Simulation summary

Calculations on Ho<sub>2</sub>Ru<sub>3</sub>Ge<sub>5</sub> (Ibam, #72) with r2SCAN meta-GGA yield a 4p orbital population per Ge atom (occupied states) of 2.7 and a DOS-weighted average of E − E<sub>F</sub> over occupied Ge 4p states of -3.81 eV. Calculations on Eu<sub>2</sub>SBr<sub>2</sub> (R-3m, #166) with r2SCAN+rVV10 yield a ΔH<sub>f</sub> of -2.34 eV atom⁻¹. With r2SCAN meta-GGA, we obtain for Ba<sub>2</sub>Ni<sub>3</sub>CuSi<sub>2</sub> (P3m1, #156) an ε<sub>2</sub>^inter(3 eV) of 6.7 and an ε<sub>2</sub>^inter(5 eV) of 5.0. With r2SCAN meta-GGA, we obtain for Mg<sub>2</sub>Pd<sub>9</sub>Pt (P4/mmm, #123) (remark: metallic, and in good metals electrons carry most of the heat) a Pugh's ratio B/G of 3.07, a longitudinal elastic wave velocity (v<sub>l</sub>) of 4.60 km/s, a transverse acoustic velocity of 2.19 km/s, a Debye-averaged speed of sound of 2.46 km/s, a Θ<sub>D</sub> of 297 K and a minimum phonon thermal conductivity of 0.82 W/(m K). Calculations on GaAlP2S8 (P222) with r2SCAN+rVV10 yield a centre of gravity of the occupied S 3p states with respect to the top of the valence band of -2.53 eV. With r2SCAN meta-GGA, we obtain for Ba<sub>4</sub>PdO<sub>6</sub> (R-3c, #167) an electron eff. mass (ab plane) of 4.2 m₀ and an electron effective mass along [001] of 3.6 m₀. With r2SCAN meta-GGA, we obtain for MgMnGa (P2<sub>1</sub>/m, #11) a Mn 3d partial density of states at the Fermi level per eV per Mn atom of 0.42, a Ga 4s partial density of states at the Fermi level per eV per Ga atom of 0.035 and a Ga 4p partial density of states at the Fermi level per eV per Ga atom of 0.23. With r2SCAN meta-GGA, we obtain for La2Rh3IrSb4 (P-4m2) an average QTAIM atomic volume of La of 22.3 Å3, an average QTAIM atomic volume of Rh of 20.8 Å3, an average QTAIM atomic volume of Ir of 23.6 Å3 and an average QTAIM atomic volume of Sb of 21.8 Å3. With r2SCAN meta-GGA, we obtain for Hf<sub>3</sub>MnPt<sub>12</sub> (P4/mmm, #123) a ΔH<sub>f</sub> of -1.00 eV atom⁻¹. With HSE06 hybrid DFT, we obtain for Ag2AuSbTe4 (P2/m) a calculated band gap with SOC of 0.00 eV. Calculations on Mn(SO4)2 (C2/m) with r2SCAN+U+rVV10 shifted to the HSE06 gap yield a long-wavelength limit of the optical refractive index n<sub>∞</sub> of 1.96, an ε<sub>inf</sub> of 3.85, a RI at 589 nm of 2.09, a Δn (long-wavelength limit) of 0.433, an optical birefringence at 589 nm of 0.620 and an Abbe number V<sub>d</sub> of 7.5. With r2SCAN+U, we obtain for FeAl<sub>2</sub>(PO<sub>4</sub>)<sub>3</sub> (P1, #1) an average QTAIM atomic volume of Fe of 9.9 Å3, an average QTAIM atomic volume of Al of 3.5 Å3, an average QTAIM atomic volume of P of 2.7 Å3 and an average QTAIM atomic volume of O of 19.2 Å3. Calculations on La2CCl (R-3m) with r2SCAN meta-GGA yield a La 5d partial density of states at the Fermi level per eV per La atom of 0.70, a La 4f partial density of states at the Fermi level per eV per La atom of 0.067, a C 2p partial density of states at the Fermi level per eV per C atom of 0.045 and a Cl 3p partial density of states at the Fermi level per eV per Cl atom of 0.028. With r2SCAN+rVV10, we obtain for ZrNbTe<sub>4</sub> (C2/m, #12) an average interband contribution to Im(ε) in the 800–2500 nm range of 17. With r2SCAN meta-GGA, we obtain for Y<sub>6</sub>Pt<sub>2</sub>C (P2<sub>1</sub>/c, #14) an average net Bader charge per Y atom of 1.39 e, an average net Bader charge per Pt atom of -2.97 e and an average net Bader charge per C atom of -2.36 e. Calculations on Hf<sub>2</sub>Pt<sub>3</sub>Au (P4mm, #99) with r2SCAN meta-GGA yield a volume-normalized absorption cross section of a small nanosphere in water (400–700 nm) of 8.3 μm²/μm³ and a volume-normalized absorption cross section of a small nanosphere in water (700–1350 nm) of 8.7 μm²/μm³. Calculations on La<sub>2</sub>RhGe<sub>2</sub> (C2/m, #12) with r2SCAN meta-GGA yield a DOS at E<sub>F</sub> of 0.70 per eV per atom. With r2SCAN meta-GGA, we obtain for PbBiO<sub>2</sub>I (I4mm, #107) an electron effective mass m* of 0.36 m₀. With r2SCAN meta-GGA, we obtain for ordered RhIn<sub>0.8</sub>Ga<sub>0.2</sub> (P4/mmm, #123) an average net Bader charge per Rh atom of -0.68 e, an average net Bader charge per In atom of 0.69 e and an average net Bader charge per Ga atom of 0.65 e. With r2SCAN+U, we obtain for Ca<sub>2</sub>MnRhO<sub>6</sub> (P2<sub>1</sub>/m, #11) a logarithmic volume derivative of the magnetic moment of 1.26 and a hydrostatic bulk modulus of 179 GPa. With r2SCAN meta-GGA, we obtain for URu₂Rh (P4/mmm, tetragonal) a ruthenium electric field gradient (V<sub>zz</sub>) of -8.51 ×10²¹ V/m², a Ru quadrupolar asymmetry parameter η<sub>Q</sub> of 0.10, an absolute value of the nuclear quadrupole coupling constant of ruthenium of 94.6 MHz, a maximum ruthenium nuclear quadrupole resonance (NQR) frequency of 28.3 MHz, a rhodium electric field gradient (V<sub>zz</sub>) of -7.37 ×10²¹ V/m² and a Rh quadrupolar asymmetry parameter η<sub>Q</sub> of 0.00. Calculations on MnCoNiZn (F-43m, #216) with r2SCAN meta-GGA yield an ε<sub>2</sub>^inter(3 eV) of 20 and an ε<sub>2</sub>^inter(5 eV) of 6.1. With r2SCAN meta-GGA, we obtain for LiCu<sub>2</sub>BP<sub>2</sub>O<sub>8</sub>(OH)<sub>2</sub> (C2/c, #15) a magnetisation μ<sub>0M</sub> of 0.13 T. Calculations on NaMnSn₂Cl₈ (P2/m, monoclinic) with r2SCAN+U+rVV10 yield an average QTAIM atomic volume of Na of 9.2 Å3, an average QTAIM atomic volume of Mn of 11.1 Å3, an average QTAIM atomic volume of Sn of 19.6 Å3 and an average QTAIM atomic volume of Cl of 31.5 Å3. Calculations on HgAsP (Cm) with r2SCAN+rVV10 yield a spectral extent of optical hyperbolicity of 0.09 eV and an average interband contribution to Im(ε) in the 800–2500 nm range of 6.7. Calculations on Ba<sub>5</sub>Ga<sub>5</sub>Si (P-6m2, #187) with r2SCAN meta-GGA yield a 5p orbital population per Ba atom (occupied states) of 5.9, a DOS-weighted average of E − E<sub>F</sub> over occupied Ba 5p states of -14.18 eV, a 4s orbital population per Ga atom (occupied states) of 1.2, a DOS-weighted average of E − E<sub>F</sub> over occupied Ga 4s states of -6.01 eV, a 4p orbital population per Ga atom (occupied states) of 2.6 and a DOS-weighted average of E − E<sub>F</sub> over occupied Ga 4p states of -2.50 eV. Calculations on CsPb<sub>2</sub>F<sub>7</sub> (Cmmm, #65) with r2SCAN meta-GGA yield a 2p orbital population per F atom (occupied states) of 5.6 and a DOS-weighted average of E − E<sub>F</sub> over occupied F 2p states of -3.88 eV. With r2SCAN meta-GGA, we obtain for LaPdAuGe2 (P4/nmm) a wavelength of the reflectance dip of 610 nm and a reflectance at the dip of 47 %. Calculations on Ca<sub>2</sub>Pd<sub>5</sub>Zn<sub>5</sub> (Pmmm, #47) with r2SCAN meta-GGA yield an average net Bader charge per Ca atom of 1.43 e, an average net Bader charge per Pd atom of -0.70 e and an average net Bader charge per Zn atom of 0.12 e. With r2SCAN+U, we obtain for Ba<sub>2</sub>WF<sub>8</sub> (C2/m, #12) an average QTAIM atomic volume of Ba of 24.5 Å3, an average QTAIM atomic volume of W of 11.7 Å3 and an average QTAIM atomic volume of F of 16.6 Å3. Calculations on Sr<sub>2</sub>InSnN (P2<sub>1</sub>/m, #11) with r2SCAN+rVV10 yield an ε′(633 nm) of 13 and an ε<sub>2</sub> at 633 nm of 11. Calculations on Co<sub>2</sub>ZnIn<sub>5</sub> (P4<sub>2</sub>/m, #84) with r2SCAN meta-GGA yield a DOS at E<sub>F</sub> of 0.095 per eV per atom.